First-principles data

According to rev-vdW-DF2, Ru(CO) adsorbed on Ru(0001) precovered with 9.8 O per nm² (1.02 nm² cell) has a nearest-neighbour distance from adsorbate Ru to surface Ru of 2.39 Å, an adsorbate Ru–C bond length of 1.92 Å and an adsorbate C–O bond length of 1.16 Å.